silver gallium selenide (space group P3m1)
functional: PBEsol
D(E) averaged from about 0.4 eV below to about 0.4 eV above EF: 0.176 states/eV per atom